Computed values

Within r2SCAN, HfFeH$_{6}$ (space group F$\bar{4}$3m, #216) (species: H2) is found to have an energy required to liberate one H$_{2}$ molecule of 0.38 eV per molecule and a first-stage gravimetric H$_{2}$ release capacity of 1.68 %.
Within r2SCAN, Sr$_{2}$MgH$_{6}$ (space group P$\bar{3}$m1, #164) is found to have an energy required to liberate one H$_{2}$ molecule of 0.94 eV per molecule and a first-stage gravimetric H$_{2}$ release capacity of 0.98 %.
Sc$_{4}$MgH$_{6}$ (space group I4/mmm, #139) was studied in r2SCAN (remark: the crystal is unstable), where its energy required to liberate one H$_{2}$ molecule equals 2.20 eV per molecule.